Simulation summary

r2SCAN, from the Fermi surface gives cubic Li12Al3Si4 [I-43d] a mean free-carrier plasma frequency ωpl of 2.74 eV.

r2SCAN, from the Fermi surface predicts that orthorhombic HfGe [Pnma] has a mean free-carrier plasma frequency ωpl of 2.61 eV.

r2SCAN, from the Fermi surface predicts that cubic ZrP has a mean free-carrier plasma frequency ωpl of 6.72 eV.

r2SCAN, from the Fermi surface gives PdAu3H [P3m1] a mean free-carrier plasma frequency ωpl of 7.90 eV.

r2SCAN, from the Fermi surface gives cubic Mg2CoH6 [Fm-3m] a mean free-carrier plasma frequency ωpl of 3.39 eV.

r2SCAN, from the Fermi surface gives orthorhombic CaMg2Pd [Cmcm] a mean free-carrier plasma frequency ωpl of 5.24 eV.

r2SCAN, from the Fermi surface gives trigonal Ta2VMn3 [P-3m1] a mean free-carrier plasma frequency ωpl of 4.62 eV.

r2SCAN, from the Fermi surface predicts that tetragonal Ga2GeAs [P-4m2] has a mean free-carrier plasma frequency ωpl of 4.44 eV.

r2SCAN+rVV10, from the Fermi surface gives rhombohedral Po2Te3 [R-3m] a mean free-carrier plasma frequency ωpl of 10.43 eV.

r2SCAN, from the Fermi surface gives Ca4AuTe3 [Pm-3m] a mean free-carrier plasma frequency ωpl of 1.76 eV.

r2SCAN, from the Fermi surface predicts that cubic LiTi3N4 [Pm-3m] has a mean free-carrier plasma frequency ωpl of 4.77 eV.

r2SCAN, from the Fermi surface predicts that Mo2Co [I4/mcm] has a mean free-carrier plasma frequency ωpl of 3.46 eV.

r2SCAN, from the Fermi surface gives PdP [P63/mmc] a mean free-carrier plasma frequency ωpl of 6.35 eV.

r2SCAN, from the Fermi surface gives monoclinic RbNi2P2 [C2/m] a mean free-carrier plasma frequency ωpl of 3.23 eV.

r2SCAN, from the Fermi surface gives cubic Ba2MgNbO6 [Fm-3m] a mean free-carrier plasma frequency ωpl of 1.79 eV.

r2SCAN+rVV10, from the Fermi surface gives Ge2Se3 [R-3m] a mean free-carrier plasma frequency ωpl of 3.77 eV.